| crystal | symmetry | functional | computed band gap [eV] |
|---|---|---|---|
| SrZn2GaGe | I4mm | HSE | 0.00 |